Computed values

Compound & Symmetry & Functional & Plasma frequency ω$_{p}$ [eV] & RMS Fermi velocity [×10⁵ m/s] & ρ$_{0}$ × λ [×10⁻¹⁶ Ω m²] & Minimum plasma energy ħω_p [eV] & Largest principal plasma frequency [eV] & Product of resistivity and electron mean free path along the most favourable axis [×10⁻¹⁶ Ω m²] \\
\hline
Sr$_{3}$LaMn$_{4}$O$_{12}$ & P-42m, no. 111 & r2SCAN+U & 2.81 & 5.67 & 38.0 & 2.42 & 3.46 & 26.3 \\
Sc4In5Ga2 & P2/m & DFT-r2SCAN & 2.91 & 3.66 & 24.1 & 1.98 & 3.94 & 16.1 \\